First-principles data

PBEsol on HSE06 geometries gives Os on the In site (OsIn) in bixbyite indium(III) oxide (Ia-3) (charge +2, spin 3/2, on the In site with 6 O at a mean 2.18 Å, about S6 symmetry, nucleus: O with 4 In at 2.16 to 2.21 Å, 4.49 Å from the atom with the most spin, mean of 6 alike) a ¹⁷O Fermi contact term of -0.45 MHz, an A_dip(¹⁷O) (A∥ = A_iso + 2A_dip) of -0.21 MHz, a ¹⁷O quadrupole coupling constant of 0.91 MHz and a net unpaired spin inside the atomic Voronoi polyhedron of 0.005 electrons.
rev-vdW-DF2 gives the transition state for diffusion of O into the Al-terminated γ-TiAl(110) surface (indices of the four-atom cell, the most weakly bound atom of an adsorbed layer of 10.2 O atoms/nm² (7 per cell), with the others left on the surface, between its most stable site up to 2.15 Å deep and that 2.15 to 5 Å deep) a Δr_max of the host atoms (due to all O in the cell) of 1.31 Å and an energy needed to deform the host lattice to accommodate all O atoms in the cell of 3.72 eV.